Formula  Space group  Method  Polycrystalline shear modulus in the Voigt-Reuss-Hill approximation [GPa]  Aggregate Young's modulus Y (VRH) [GPa]  Poisson's ratio (Voigt–Reuss–Hill average)  Isotropic aggregate V$_P$ [km s⁻¹]  Transverse wave speed c$_T$ in a polycrystalline solid [km s⁻¹]  Debye temperature Θ$_D$ from the average sound velocity [K]
SnZnSSe  P2/m  MACE-MPA-0 (machine-learned potential)  15.02  41.67  0.387  3.830  1.646  197.3